ScRh2Ga [P4/mmm, no. 123] by r2SCAN => hyperbolic bandwidth 0.00 eV, mean imaginary part of the interband dielectric function from 800 to 2500 nm 37